Simulation summary

Q: What does PBEsol ΔSCF on HSE06 geometries give for an Al atom (bonded to 4 O at 1.73 to 1.78 Å; 2.2 Å from the defect's centre; 2.9 Å into the amorphous Al2O3 from the interface) at an O vacancy (charge +2; 1.0 Å into the amorphous Al2O3 from the interface) in a stack of a-Al2O3 on (-201)-oriented β-Ga2O3 (remark: atoms' shifts narrowly missed their lab check; one small model of the interface; the glass has partly ordered; the frozen core made Al's shifts 12% off in test molecules)?
A: The Al 2p chemical shift relative to the same atom in the absence of the defect is 1.04 eV, the initial-state component of the Al 2p CLS vs. the same atom in the defect-free cell is 0.94 eV and the core-hole screening contribution to the Al 2p shift with respect to the same atom in the absence of the defect is 0.10 eV.

Task: estimate the HSE06 ΔSCF result for an Al atom (bonded to 4 O at 1.70 to 1.94 Å; 3.1 Å from the defect's centre; 0.3 Å into the amorphous InGaZn4O7 from the interface) at an O vacancy (charge +2; 1.0 Å into the amorphous InGaZn4O7 from the interface) in a stack of amorphous Al2O3 on amorphous InGaZn4O7 (remark: atoms' shifts narrowly missed their lab check; one small model of the interface; includes a wider rearrangement of the stack; the frozen core made Al's shifts 12% off in test molecules).
Answer: Al 2p chemical shift relative to the same atom in the absence of the defect 0.45 eV

Task: estimate the PBEsol ΔSCF on r²SCAN geometries result for C on N's site next to Ti on Al's site in wurtzite AlN in P63mc (charge 0, atom: Al with 3 N at 1.90 to 1.91 Å and 1 C at 1.94 Å, 1.9 Å from the defect) (remark: such values missed their lab check, which had only other elements).
Answer: Al 2p core-level shift relative to the perfect crystal -0.45 eV